revTPSS predicts that the trigonal Pb2SnSTe2(11-20) surface (P-3m1) (8.8-Å-thick slab) (remark: doubtful: it includes the strain energy of another functional's geometry) has a surface formation energy of 0.29 J m-2.